First-principles data

crystal  symmetry  system  theory  result
NbTaNa2O6  R3  -  HSE06  calculated band gap 4.05 eV
HfZrNb2N4  Pmc21  2 + 2 superlattice  PBE  average nearest-neighbor distance around Hf (CN = 6) 2.269 angstrom